DFT results

Compound, Space group, Theory, Result
C12H10Cl2CuN2O5, P-1, r2SCAN+rVV10, closest H–Cl contact distance 2.21 angstrom; closest Cu–Cl contact distance 2.24 angstrom
Ti2Mn4Ge3C3, C2/c, r²SCAN, closest Mn–C contact distance 2.04 angstrom; closest Ti–C contact distance 2.07 angstrom; closest Mn–Ge contact distance 2.61 angstrom
Ni2MnV3(PO4)6, P1, r2SCAN+U, closest P–O contact distance 1.49 angstrom; closest V–O contact distance 1.81 angstrom; closest Mn–O contact distance 1.88 angstrom; closest Ni–O contact distance 2.04 angstrom
Ni3Pd2, R-3m, r²SCAN, shortest Ni–Ni distance 2.46 angstrom; closest Ni–Pd contact distance 2.60 angstrom
C17H20AlNS, P-1, r2SCAN+rVV10, closest H–C contact distance 1.08 angstrom; closest N–C contact distance 1.32 angstrom; shortest C–C distance 1.38 angstrom; closest C–S contact distance 1.73 angstrom; closest Al–C contact distance 1.98 angstrom
RbKV2O6, C2/c, r²SCAN, closest V–O contact distance 1.63 angstrom; closest K–O contact distance 2.80 angstrom; closest Rb–O contact distance 2.82 angstrom
Sc2ZnGa9, P4/mmm, r²SCAN, shortest Ga–Ga distance 2.83 angstrom; closest Zn–Ga contact distance 2.83 angstrom; closest Sc–Ga contact distance 2.87 angstrom
ZrH2Cl6, C2/c, r2SCAN+rVV10, closest H–Cl contact distance 1.30 angstrom; closest Zr–Cl contact distance 2.33 angstrom
Ba2LaCr2TaO8, P4/mmm, r2SCAN+U, closest Ta–O contact distance 1.96 angstrom; closest Cr–O contact distance 2.01 angstrom; closest La–O contact distance 2.57 angstrom; closest Ba–O contact distance 2.86 angstrom
Ga2CrTe4, P-3m1, r2SCAN+rVV10, closest Ga–Te contact distance 2.61 angstrom; closest Cr–Te contact distance 2.79 angstrom
Na6TlSb4, C2/c, r2SCAN+rVV10, shortest Tl–Tl distance 2.92 angstrom; closest Tl–Sb contact distance 2.94 angstrom; shortest Sb–Sb distance 2.99 angstrom; closest Na–Sb contact distance 3.11 angstrom; closest Na–Tl contact distance 3.14 angstrom
CdPtBr5, C2/c, r2SCAN+rVV10, closest Pt–Br contact distance 2.45 angstrom; closest Cd–Br contact distance 2.70 angstrom
CsCl4, P2_1/c, r2SCAN+rVV10, shortest Cl–Cl distance 2.10 angstrom; closest Cs–Cl contact distance 3.41 angstrom
Zr2FeNiSb2, I-42d, r²SCAN, closest Fe–Sb contact distance 2.62 angstrom; closest Zr–Fe contact distance 2.62 angstrom; closest Zr–Ni contact distance 2.65 angstrom
NaLiPuCl5, C2/c, r2SCAN+rVV10, closest Li–Cl contact distance 2.33 angstrom; closest Pu–Cl contact distance 2.70 angstrom; closest Na–Cl contact distance 2.77 angstrom
TiAlB4, Immm, r²SCAN, shortest B–B distance 1.72 angstrom; closest Al–B contact distance 2.38 angstrom; closest Ti–B contact distance 2.38 angstrom
AuCrS2, R3m, r²SCAN, closest Au–S contact distance 2.30 angstrom; closest Cr–S contact distance 2.39 angstrom
SrAu2Sn3, C2/m, r²SCAN, closest Au–Sn contact distance 2.78 angstrom; closest Sr–Au contact distance 3.28 angstrom
YSb3, Pmm2, r2SCAN+rVV10, shortest Sb–Sb distance 2.91 angstrom; closest Y–Sb contact distance 3.09 angstrom
C12H11Cl2HgNOS, P-1, r2SCAN+rVV10, closest H–C contact distance 1.08 angstrom; closest N–O contact distance 1.30 angstrom; closest N–C contact distance 1.35 angstrom; shortest C–C distance 1.38 angstrom; closest C–S contact distance 1.74 angstrom; closest Hg–Cl contact distance 2.32 angstrom
Ba4Fe3Se10, P2_1/c, r2SCAN+rVV10, closest Fe–Se contact distance 2.40 angstrom; shortest Se–Se distance 2.47 angstrom; shortest Fe–Fe distance 2.64 angstrom; closest Ba–Se contact distance 3.25 angstrom
ScZn11Ge, C2/m, r²SCAN, shortest Zn–Zn distance 2.51 angstrom; closest Zn–Ge contact distance 2.59 angstrom; closest Sc–Zn contact distance 3.07 angstrom
HfCoAl, P-62m, r²SCAN, closest Co–Al contact distance 2.43 angstrom; closest Hf–Co contact distance 2.68 angstrom
C24H30Fe4O14, P-1, r2SCAN+rVV10, closest H–C contact distance 1.09 angstrom; closest C–O contact distance 1.24 angstrom; closest Fe–O contact distance 1.96 angstrom
Dy2Ru3Ge5, Ibam, r²SCAN, closest Ru–Ge contact distance 2.40 angstrom; closest Dy–Ge contact distance 2.97 angstrom
CeNiIn4, Cmcm, r²SCAN, closest Ni–In contact distance 2.52 angstrom; shortest In–In distance 2.91 angstrom; closest Ce–In contact distance 3.25 angstrom
CoIr2Zn, R3m, r²SCAN, closest Co–Ir contact distance 2.58 angstrom; closest Ir–Zn contact distance 2.66 angstrom
Zr6Rh5Pt, Immm, r²SCAN, closest Zr–Rh contact distance 2.70 angstrom; closest Zr–Pt contact distance 2.83 angstrom
VWF6, R-3, r2SCAN+U, closest W–F contact distance 1.99 angstrom; closest V–F contact distance 2.05 angstrom
K3Tl3ZrO8, R-3m, r²SCAN, closest Zr–O contact distance 2.13 angstrom; closest Tl–O contact distance 2.27 angstrom; closest K–O contact distance 2.73 angstrom
Zr6Pt2C, P2_1/c, r²SCAN, closest Zr–C contact distance 2.29 angstrom; closest Zr–Pt contact distance 2.68 angstrom
CaGdAlO4, I4mm, r²SCAN, closest Al–O contact distance 1.83 angstrom; closest Ca–O contact distance 2.26 angstrom; closest Gd–O contact distance 2.26 angstrom